Compound	Space group	Case	Theory	Remark	³¹P Fermi contact hyperfine constant [MHz]	Dipolar ³¹P hyperfine coupling T (A∥ = A_iso + 2T) [MHz]
zinc blende indium monophosphide	No. 216	Si_In–V_In complex, charge -1, spin 1/2, about C1 symmetry, nucleus: P with 4 In at 2.56 to 2.60 Å, 4.05 Å from the atom with the most spin	HSE	the isotropic part lacks core polarization	35.8	15.0